Simulation summary

When an AlTl₂F₅(110) slab [No. 63] (terminated by a half layer of Tl, with 2 F beneath, from the bulk band edges) is calculated with r2SCAN, the conduction band minimum below the vacuum level is 2.1 eV.
We ran HSE06 on a SnMgAg₂Se₄(001) slab [No. 121] (terminated by a half layer of Ag, with 2 Se beneath, from the bulk band edges) and found that its conduction band minimum below the vacuum level is 4.5 eV.
We ran r2SCAN on a Ta₂K₃AsS₁₁(010) slab [No. 9] (terminated by a half layer of K, with S, a half layer of K and S beneath, from the bulk band edges) and found that its conduction band minimum below the vacuum level is 2.4 eV.
When a VZnP₂O₇(010) slab [No. 14] (Zn-terminated, with V beneath, from the bulk band edges) is calculated with r2SCAN+U, the conduction band minimum below the vacuum level is 1.9 eV.
When a SnPtO₄(211) slab [No. 109] (O-terminated, with Pt, O, O and Sn beneath, from the bulk band edges) is calculated with r2SCAN, the conduction band minimum below the vacuum level is 5.5 eV.
We ran HSE06 on a SrBa₃O₄(010) slab [No. 65] (Ba₂O₂-terminated, with BaSrO₂ beneath, from the bulk band edges) and found that its conduction band minimum below the vacuum level is 0.0 eV.
When the (11-20) surface of CaAl2O4 [P63] (ending in Ca6O6 over O, from the bulk band edges) is calculated with HSE06, the conduction band minimum below the vacuum level is 0.4 eV.
When a half-Heusler PtScSb(311) slab [No. 216] (terminated by a half layer of Sc, with Pt beneath, from the bulk band edges) is calculated with r2SCAN, the conduction band minimum below the vacuum level is 3.0 eV.